Calculated properties

Q: What does r²SCAN give for Zr2AsS (R3m)?
A: The mass density is 6.24 g/cm3, the signed distance to the hull of all other phases (positive above) is 161 meV atom⁻¹, the atomization energy per atom is 5.74 eV/atom and the total density of states (TDOS) at EF is 0.61 per eV per atom.

Q: What does r²SCAN give for Y12Ni6Cd (Im-3)?
A: The mass density is 5.54 g/cm3, the signed distance to the hull of all other phases (positive above) is 1 meV atom⁻¹, the atomization energy per atom is 4.42 eV/atom and the total density of states (TDOS) at EF is 1.02 per eV per atom.

Task: estimate the r²SCAN result for NpNi4Pt (F-43m).
Answer: mass density 13.60 g/cm3, signed distance to the hull of all other phases (positive above) 41 meV atom⁻¹, atomization energy per atom 5.10 eV/atom and total density of states (TDOS) at EF 1.54 per eV per atom

Task: estimate the r²SCAN+rVV10 result for Mg4TeSe2S (P-4m2).
Answer: mass density 3.22 g/cm3, signed distance to the hull of all other phases (positive above) 48 meV atom⁻¹ and atomization energy per atom 3.65 eV/atom